DFT results

Q: What does PBEsol, with the gap widened to HSE06's give for B3 AlSb (carriers: holes)?
A: The optical dielectric constant ε_∞ with the gap opened to match HSE06 is 10.6 and the static dielectric constant ε_0 with a scissor correction to the HSE06 gap is 11.9.